Li4NbO5 in P-1, #2, start: HSE06; DFT (HSE06); bandgap of the HSE06 calculation used as input to G0W0 2.29 eV